Calculated properties

With HSE, we obtain for Ta2SnMnO8 [C2/m] ((110)-layered antiferromagnetic order) a maximum site-projected spin moment of 4.560 Bohr magnetons.